Calculated properties

## CH₂CH₂OH adsorbed on the Mo(110) surface precovered with 5.3 × 10^14 I atoms/cm², 1.12 nm² cell
rev-vdW-DF2 results
O–H bond length in the adsorbate: 0.98 Å